| Crystal | System | Theory | Remark | Result |
|---|---|---|---|---|
| gas-phase reaction in which the acetylacetonate complex Ir(acac)(CO)2 oxidatively adds Si2H6 to afford Ir(SiH3)2(acac)(CO)2 | acac: acetylacetonate | ωB97X-D3(BJ) | - | reaction entropy at 298 K and 1 bar -153.1 J/(mol K); zero-point contribution to the reaction enthalpy 4.3 kJ/mol |
| O at the Σ13 (320)[001] symmetric tilt grain boundary in fcc Cu | one solute atom per 0.69 nm² | DFT-PBEsol | only its sign in r2SCAN was checked against measurements | Rice-Wang change in the work of separation per solute atom (negative if embrittling) (solute left where the cleavage finds it) -0.68 eV |
| diamond cubic Si | antimony on a lattice site adjacent to carbon at an interstitial site (Sb_Si–C_i), charge -1, Cs symmetry, local vibrational mode: the 3rd highest of 3, mostly of atoms other than the defect's C | DFT-r2SCAN | - | harmonic wavenumber 528 cm-1; harmonic wavenumber (64-site cell, one k-point) 541 cm-1 |
| a-InGaZnO (In:Ga:Zn = 10:1:1) | In atom (bonded to 6 O; 3.73 Å from the defect) at an O vacancy holding two H (charge +2; as one H on metal and a hydroxyl; the missing O was bonded to 4 In; nearest metals In at 2.1 Å, In at 2.2 Å, In at 2.3 Å, In at 2.3 Å and In at 3.4 Å) | LAK on r²SCAN geometries | such values missed their lab check, which had only other elements; a learned potential made the glass; the sign means little, as η is near 1 | quadrupole coupling C_Q of ¹¹⁵In -200 MHz |
| a-InGaZnO (In:Ga:Zn = 5:1:3) | In atom (bonded to 5 O at 2.09 to 2.21 Å), defect-free, quenched sample 1 | DFT-r2SCAN | such values missed their lab check, which had only other elements; a learned potential made the glass | quadrupole coupling C_Q of ¹¹⁵In 252 MHz; field-gradient asymmetry η 0.75 |
| α-Al2O3 | nitrogen on the oxygen site adjacent to nitrogen on the oxygen site (NO–NO), charge +1, spin 1/2, about C1 symmetry, nucleus: N with 1 N at 1.42 Å and 3 Al at 1.93 to 2.05 Å, part of the defect and with the most spin | r²SCAN on HSE06 geometries | - | quadrupole coupling eQVzz/h of ¹⁴N -5.21 MHz; net spin on the atom (in its Voronoi cell) 0.546 electrons |
| an O vacancy in amorphous In-Ga-Zn oxide (In:Ga:Zn = 2:1:3) | 162-atom sample no. 3 | DFT-HSE06 | a learned potential made the glass; not checked against measurements; a lower path may be missing | long-range migration barrier from the deepest site (charge +2) 1.42 eV |
| unsupported 6-cation-layer ZrO2 (001) slab cleaved from the tetragonal P42/nmc phase | indexed on a 3.6 × 3.6 × 5.2 Å cell, with 3 H2O taken up on each face per 26 Å² cell | r²SCAN+rVV10 | not checked against measurements; the film left that phase as it relaxed, and what it became depends on the search; some molecules are loosely bound and turn easily; sensitive to the arrangement of H | mean bond length of O bound to 2 cations (at the face with the lower vacuum level) 2.00 Å; mean Bader charge of O bound to 2 cations (at the face with the lower vacuum level) -1.25 e; mean bond length of O bound to 3 cations (at the face with the lower vacuum level) 2.15 Å; mean Bader charge of O bound to 3 cations (at the face with the lower vacuum level) -1.35 e; mean bond length of OH bound to 2 cations (at the face with the lower vacuum level) 2.20 Å; mean Bader charge of OH bound to 2 cations (at the face with the lower vacuum level) -0.70 e |
| second transition state in the aqueous cleavage of the Si-N bond of Si(OH)2-NH in the ring Si(OH)2NH(SiH2NH) (a cluster model of silicon nitride) by HF with H3O⁺ | 3 further explicit waters, etchant at 1 mol/L, its parts already together, associative path; at this point: Si-N breaks | ωB97M-V/SMD//B3LYP-D4 | - | Si-N Wiberg bond order (bond to the leaving group) 0.20; intrinsic atomic orbital charge on the central Si 1.90 e; intrinsic atomic orbital charge on the leaving N -1.00 e |
| clean Si(001)-(2×1) | reaction SiH2Cl2(g) → SiHCl2* + H* (dissociative adsorption; SiHCl2 goes to the Ge atom and H to the Si atom) at the two atoms of one dimer (bare Si and bare Ge), 2.36 nm² cell | HSE06-D3(BJ)//r²SCAN+rVV10 | not checked against measurements | adsorption energy before reaction (negative if bound) -0.66 eV; reaction energy (from the separated reactants to the product) -2.17 eV |
| α-cristobalite SiO2(101) with 4.9 Q³ silanols/nm² | O atom (in C6H20HfN3O3Sn; bonded to H and Sn; accepting an H bond from O) of the adsorbed product of the step Sn-O-H* + Hf(NMe2)4 → Sn-O-Hf(NMe2)3* + HNMe2 (earlier: SnCl4 binds at O-H and loses Cl as HCl, then H2O replaces the grafted group's Cl with OH, releasing HCl (three times)), coverage 0.61 per nm² | PBEsol ΔSCF on r²SCAN+rVV10 geometries | not checked against measurements; the product may have lower forms | core-level O 1s binding-energy shift (relative to O bonded to 2 H in gaseous H2O) -2.24 eV |
| 4H-CSi | oxygen on the carbon site adjacent to hydrogen at an interstitial site (O_C–H_i), 4H polytype, charge 0, spin 1/2, on the quasi-cubic site of C, about C1 symmetry, nucleus: Si with 1 H at 1.55 Å and 3 C at 1.86 to 1.90 Å, 3.29 Å from the atom with the most spin | DD-PBE0 on HSE06 geometries | this charge is never the stable one; the isotropic part lacks core polarization | isotropic ²⁹Si hyperfine coupling a -230 MHz; axial ²⁹Si hyperfine coupling b (A∥ = a + 2b) -22.2 MHz |
| gas-phase ion-pair formation e⁻ + Ga(NHMe) → Ga⁺ + NHMe⁻ + e⁻ | - | B2GP-PLYP-D3(BJ)//ωB97X-D3(BJ) | not checked against measurements | thermochemical threshold energy at 0 K 8.98 eV |
| gas-phase reaction Ru(chd)(CO)2 + Si(CH3)(OSiH3)3 → Ru(Si(OSiH3)3)(CH3)(chd)(CO)2 | second reactant: a molecular model of a methyl; surface modeled: a low-k organosilicate; chd: 1,3-cyclohexadiene | r²SCAN-D4//ωB97X-D3(BJ) | not checked against measurements | activation enthalpy at 298 K (from separated reactants, singlet path) 38.1 kJ/mol |
| the reaction SiH2Cl2* → SiH2Cl* + Cl* on Ni-terminated δ-Ni2Si(100) (axes b < a < c) | - | harmonic transition-state theory on r²SCAN+rVV10//rev-vdW-DF2 | the same calculation in rev-vdW-DF2 missed its lab check on barriers; it probably has a faster way to split | log10 of the forward rate constant in s⁻¹ (200 °C) 5.9; log10 of the forward rate constant in s⁻¹ (300 °C) 7.1; log10 of the forward rate constant in s⁻¹ (400 °C) 8.0; log10 of the backward rate constant in s⁻¹ (300 °C, per site at unit coverages) 1.7; log10 of the reaction probability per collision from the gas (300 °C) 0.0 |
| gaseous SbH2(NEtMe) | name: (ethylmethylamido)dihydridoantimony | ωB97M-V//ωB97X-D3(BJ) | not checked against measurements; the ion is at best metastable | adiabatic ionization energy 7.49 eV; adiabatic electron affinity -0.25 eV; anion vertical detachment energy 1.06 eV |